DFT results

According to r2SCAN, Mg3Ti2O7 in Cmc2_1 has a mean atomic volume of 10.1 A^3/atom.